First-principles data

| crystal | space group | system | functional | remark | result |
|---|---|---|---|---|---|
| O4 Ru1 Zr1 | Pca21 | - | r²SCAN | - | ρ 6.42 g/cm3; energy relative to competing phases 68 meV/atom; cohesive energy (E_coh) 6.29 eV per atom; D(E_F) 0.15 per eV per atom |
| Cr1 Rh1 Sn2 | Amm2 | - | r²SCAN | - | volume per atom 19.3 Å³ per atom |
| B1 barium oxide | - | - | the RPA on two polymorphs | - | random phase approximation correction to the energy above the starting structure 0.0 meV/atom; E_RPA − E_RPA(start) 0.0 meV/atom |
| CoHfO3 | P63cm | - | r2SCAN+U | - | volume per atom 11.5 Å³ per atom |
| SrScRhS4 | P21/m | no spin | r²SCAN | - | calculated lowest direct bandgap 0.96 eV |
| Zn3VO5 | P21 | - | r2SCAN+U | the magnetic order is undecided | maximum on-site magnetic moment 0.75 Bohr magnetons; volume magnetization μ_0M 0.10 T; energetic preference for ferromagnetism over the lowest-lying alternative ordering 0.0 meV per magnetic atom |
| Ca1 Mg3 O5 V1 | R3m | - | r2SCAN+U | - | maximum on-site magnetic moment 2.15 Bohr magnetons; volume magnetization μ_0M 0.00 T; energetic preference for ferromagnetism over the lowest-lying alternative ordering -228 meV per magnetic atom |
| B1 Cr2 In1 S6 | P21/m | - | r2SCAN+rVV10 | - | ρ 3.71 g/cm3; energy relative to competing phases 108 meV/atom; cohesive energy (E_coh) 4.22 eV per atom |